{"formula": "tetragonal scheelite bismuth vanadate", "case": "As incorporated on the Bi sublattice, 1 out of 4", "xc": "LDA", "remark": "doubtful: it includes the strain energy of another functional's geometry", "substitutional energy [eV]": 2.61}
{"formula": "Ir2AuTe4", "sg": "Fd-3m, cubic", "case": "Br incorporated on the Te sublattice, 1 out of 32", "xc": "PET-OMAD-S (machine-learned potential)", "substitutional energy [eV]": 0.32}